SiO$_{2}$(101) (α-cristobalite, single SiOH: 4.9 nm⁻²), surface O atom (bonded to H and Si, and to Hf of the adsorbate; donating an H bond to O; level with the adsorbate-free surface's top heavy atom) beside the adsorbed product of the step O-HfCl3* + H2 → O-HfHCl2* + HCl (earlier: HfCl4 binds at O-H and loses Cl as HCl), adsorption density 0.61 nm⁻² by HSE06 ΔSCF on r2SCAN+rVV10 geometries (remark: its lab check passed, but had no case like this; the product may have lower forms) => O 1s binding energy (referenced to the vacuum level of the adsorbate-free surface, calibrated to one measured line) 539.38 eV, O 1s BE shift from the substrate signal 1.43 eV
surface-hydroxylated m-HfO$_{2}$($\bar{1}$11) (2.3 OH_t and 2.3 OH_br per nm²), surface O atom (bonded to Hf, and to Hf of the adsorbate; accepting an H bond from O; level with the adsorbate-free surface's top heavy atom) beside the adsorbed product of the step O-Hf(NMe2)3* + O3 → O-Hf(NMe2)2(NMeCH2-OOOH)* (earlier: Hf(NMe2)4 binds at O-H and loses NMe2 as HNMe2), adsorption density 0.76 nm⁻² by PBEsol ΔSCF on r2SCAN+rVV10 geometries (remark: its lab check passed, but had no case like this; the product may have lower forms) => O 1s binding energy (referenced to the vacuum level of the adsorbate-free surface, calibrated to one measured line) 534.90 eV, O 1s BE shift from the substrate signal -0.44 eV
clean α-Al$_{2}$O$_{3}$(0001), surface O atom (bonded to 3 Al, and to Si of the adsorbate; 0.2 Å below the adsorbate-free surface's top heavy atom) beside reacted SiH2Cl2 (split into SiH2 (on O) and 2 × Cl (on Al)), adsorption density 0.73 nm⁻² by HSE06 ΔSCF on r2SCAN+rVV10 geometries (remark: its lab check passed, but had no case like this; other products may be lower) => O 1s binding energy (referenced to the vacuum level of the adsorbate-free surface, calibrated to one measured line) 536.12 eV, O 1s BE shift from the substrate signal 0.89 eV
amorphous Al$_{2}$O$_{3}$ film with TiN(001) top and bottom electrodes and 5.2 × 10¹⁴ cm⁻² of extra oxygen, O atom (bonded to 3 Al at 1.77 to 1.90 Å; 2.4 Å from the defect's centre; 4.1 Å into the amorphous Al2O3 from the electrode's outer plane) at an O vacancy (3.8 Å into the amorphous Al2O3 from the electrode's outer plane) in a stack by LAK ΔSCF on r2SCAN geometries (remark: atoms' shifts narrowly missed their lab check; one small model of the interface; the stack has a lower, rebuilt form; the oxide's binding energies are probably too high) => O 1s BE (vs. E$_{F}$, calibrated to one measured line) 531.70 eV
Ru(0001)-(2×2) with 0.25 ML of O in hcp sites, surface O atom (bonded to 3 Ru, and to Si of the adsorbate; 0.1 Å above the adsorbate-free surface's top heavy atom) beside intact adsorbed SiH2I2, adsorption density 0.99 nm⁻² by r2SCAN ΔSCF on r2SCAN+rVV10 geometries (remark: its lab check passed, but had no case like this; at best metastable, as a reacted form is lower) => O 1s BE (vs. E$_{F}$, one-point calibration to experiment) 530.77 eV
bare Si(100), with buckled dimers (p(2×2)), O atom (in C6H15O3Si; bonded to C and Si, and to Si of the surface) of reacted Si(OEt)4 (split into C6H15O3Si (on Si) and C2H5O (on Si)), coverage 0.85 per nm² by HSE06 ΔSCF on r2SCAN+rVV10 geometries (remark: its lab check passed, but had no case like this; other products may be lower) => O 1s binding energy (referenced to the vacuum level of the adsorbate-free surface, calibrated to one measured line) 539.13 eV
clean RuAl(110) slab, O atom (bonded to C, and to Al and Ru of the surface) of intact adsorbed HCOOH, adsorption density 1.00 nm⁻² by PBEsol ΔSCF on r2SCAN+rVV10 geometries (remark: its lab check passed, but had no case like this; at best metastable, as a reacted form is lower) => O 1s BE (vs. E$_{F}$, one-point calibration to experiment) 531.56 eV
orthorhombic Hf$_{0.5}$Zr$_{0.5}$O$_{2}$ sandwiched between two TiN(111) electrodes with 5.6 extra O/nm², O atom (bonded to 3 Ti at 2.10 to 2.40 Å and 2 Zr at 2.17 to 2.32 Å; 2.9 Å from the defect's centre; 1.5 Å outside the electrode's outer plane that the polarization points away from) at F on O's site (1.3 Å outside the electrode's outer plane that the polarization points away from) in a stack by PBEsol ΔSCF on r2SCAN geometries (remark: atoms' shifts narrowly missed their lab check; one small model of the interface; the oxide has a head-to-head domain wall; the oxide's binding energies are probably too high) => O 1s BE (vs. E$_{F}$, calibrated to one measured line) 531.47 eV
(111) surface of iridium with 25% of its fcc hollows occupied by oxygen in a 2×2 superstructure, surface O atom (bonded to 3 Ir, and to Zr of the adsorbate; 0.2 Å above the adsorbate-free surface's top heavy atom) beside intact adsorbed ZrCp(NMe2)3, adsorption density 0.98 nm⁻² by PBEsol ΔSCF on r2SCAN+rVV10 geometries (remark: its lab check passed, but had no case like this) => O 1s BE (vs. E$_{F}$, one-point calibration to experiment) 530.49 eV
Y$_{2}$O$_{3}$(111) (bixbyite, fluorinated, F coverage 9.3 nm⁻²), surface O atom (bonded to 3 Y; 0.3 Å below the surface's top heavy atom) by PBEsol ΔSCF on r2SCAN+rVV10 geometries (remark: its lab check passed, but had no case like this; one of several forms of this termination) => O 1s core ionization energy (vacuum-level reference, calibrated using one measured peak) 534.02 eV, O 1s BE shift from the substrate signal -0.12 eV
Mo(110)-(2×1) with 0.5 ML of O in threefold hollow sites, O atom (bonded to C, and to 2 Mo of the surface) of intact adsorbed CF3COOH, adsorption density 0.89 nm⁻² by PBEsol ΔSCF on r2SCAN+rVV10 geometries (remark: its lab check passed, but had no case like this; at best metastable, as a reacted form is lower) => O 1s BE (vs. E$_{F}$, one-point calibration to experiment) 532.95 eV
AlN(0001) surface with 3/4 of the topmost Al atoms terminated by NH$_{2}$ and the remaining 1/4 by NH$_{3}$, O atom (bonded to C and Al; accepting 2 H bonds from N) of intact adsorbed AlMe2(OiPr), adsorption density 1.00 nm⁻² by r2SCAN ΔSCF on r2SCAN+rVV10 geometries (remark: its lab check passed, but had no case like this; the slab has an unscreened polarization field; the slab's own field lowers the top's lines by roughly 0.55 eV against the substrate's) => O 1s binding energy (referenced to the vacuum level of the adsorbate-free surface, calibrated to one measured line) 534.85 eV
hydroxylated monoclinic ZrO2(-111), with 4.5 bridging OH per nm², surface O atom (bonded to 2 Zr, and to Zr of the adsorbate; 0.4 Å below the adsorbate-free surface's top heavy atom) beside the adsorbed product of the step (O)2Zr(NMe2)2* + H2O → (O)2Zr(NMe2)(OH)* + HNMe2 (earlier: Zr(NMe2)4 binds at O-H and loses NMe2 as HNMe2, then the grafted group loses NMe2 as HNMe2 to another O-H), coverage 0.75 per nm² by r2SCAN ΔSCF on r2SCAN+rVV10 geometries (remark: its lab check passed, but had no case like this; the product may have lower forms) => O 1s binding energy (referenced to the vacuum level of the adsorbate-free surface, calibrated to one measured line) 534.24 eV, O 1s BE shift from the substrate signal -0.42 eV, O 1s BE shift from the substrate line (initial-state part only) -0.51 eV, screening component of the substrate-referenced oxygen 1s binding-energy shift 0.09 eV
TiN(001)–monoclinic HfO$_{2}$(010)–TiN(001) sandwich structure, added O atom (bonded to 2 Hf at 2.02 to 2.10 Å and 1 Ti at 2.07 Å; 2.1 Å into the monoclinic HfO2(010) from the electrode's outer plane) at interstitial O (2.1 Å into the monoclinic HfO2(010) from the electrode's outer plane) in a stack by r2SCAN ΔSCF (remark: atoms' shifts narrowly missed their lab check; one small model of the interface; the stack has a lower, rebuilt form; includes a wider rearrangement of the stack; atoms move off their sites; the oxide's binding energies are probably too high) => O 1s BE (vs. E$_{F}$, calibrated to one measured line) 530.57 eV
OH-terminated amorphous InGaZnO$_{4}$ (6.9 OH nm⁻²), surface O atom (bonded to H and Ga, and to Ga of the adsorbate; donating an H bond to O; 0.2 Å below the adsorbate-free surface's top heavy atom) beside intact adsorbed GaCl3, adsorption density 0.86 nm⁻² by HSE06 ΔSCF on r2SCAN+rVV10 geometries (remark: its lab check passed, but had no case like this; one small patch, and a learned potential made the glass; the surface is metastable, as it has a lower form; at best metastable, as a reacted form is lower) => O 1s binding energy (referenced to the vacuum level of the adsorbate-free surface, calibrated to one measured line) 537.67 eV, O 1s BE shift from the substrate signal 3.14 eV
pristine W(110), O atom (bonded to C and Si, and to W of the surface) of intact adsorbed SiMe3(OMe), adsorption density 0.88 nm⁻² by r2SCAN ΔSCF on r2SCAN+rVV10 geometries (remark: its lab check passed, but had no case like this) => O 1s BE (vs. E$_{F}$, one-point calibration to experiment) 532.99 eV
pristine Cu(111), O atom (bonded to C and Si, and to Cu of the surface; one of 2 alike) of intact adsorbed Si(nPr)(OMe)3, adsorption density 0.67 nm⁻² by r2SCAN ΔSCF on r2SCAN+rVV10 geometries (remark: its lab check passed, but had no case like this) => O 1s BE (vs. E$_{F}$, one-point calibration to experiment) 532.80 eV
hydroxylated (0001) surface of wurtzite ZnO with 5.6 bridging OH groups per nm², surface O atom (bonded to 2 H and Zn; donating 2 H bonds to O; 0.6 Å above the adsorbate-free surface's top heavy atom) beside reacted BCl3 (split into BCl (on O) and 2 × Cl (on Zn)), adsorption density 0.92 nm⁻² by PBEsol ΔSCF on r2SCAN+rVV10 geometries (remark: its lab check passed, but had no case like this; the slab has an unscreened polarization field; the slab's own field lowers the top's lines by roughly 0.2 eV against the substrate's; other products may be lower) => O 1s binding energy (referenced to the vacuum level of the adsorbate-free surface, calibrated to one measured line) 536.08 eV, O 1s BE shift from the substrate signal 2.55 eV
pristine Rh(111), O atom (in C10H10Co2O4; bonded to C, and to Rh of the surface) of reacted dicobalt hexacarbonyl tert-butylacetylene (split into C10H10Co2O4 (on Rh) and 2 × CO (on Rh)), adsorption density 1.01 nm⁻² by RPBE ΔSCF on r2SCAN+rVV10 geometries (remark: its lab check passed, but had no case like this; other products may be lower) => O 1s BE (vs. E$_{F}$, one-point calibration to experiment) 530.85 eV
amorphous ZrO$_{2}$ on an amorphous Al$_{2}$O$_{3}$ substrate, mean line of the regular O atoms inside the amorphous Al2O3 in a stack by r2SCAN ΔSCF on HSE06 geometries (remark: one small model of the interface; includes this model's interface dipole) => O 1s core-level binding energy referenced to the a-ZrO$_{2}$ VBM (calibrated against one experimental line) 528.88 eV
gaseous methyltrioxorhenium (ReO3Me), O atom (bonded to Re; one of 3 alike), free molecule by RPBE ΔSCF on r2SCAN+rVV10 geometries (remark: its lab check passed, but lacked some of these elements) => O 1s core ionization energy (vacuum-level reference, calibrated using one measured peak) 538.12 eV, E$_{B}$(O 1s) − E$_{B}$(O 1s of O bonded to 2 H in gas-phase H$_{2}$O) -1.78 eV